DFT results

Within r2SCAN+D3(BJ), Ba3SiSe5 in I4/mcm is found to have a ΔHf of -1.85 eV per atom.
NaGaSbH in #156 was studied in RPA@r2SCAN, where its ΔHf equals -0.30 eV per atom.
InBPAs in #25 was studied in r2SCAN, where its ΔHf equals 0.04 eV per atom.
BaCaIrAgN in #74 was studied in HSE06, where its ΔHf equals -0.45 eV per atom.